1. Al2GaIn2BAs6 (No. 1), P1 order with 55% unlike pairs: PBEsol+D3(BJ) (remark: doubtful: it includes the strain energy of another functional's geometry) E − E(Cm order, 30% unlike pairs) -0.290 meV/atom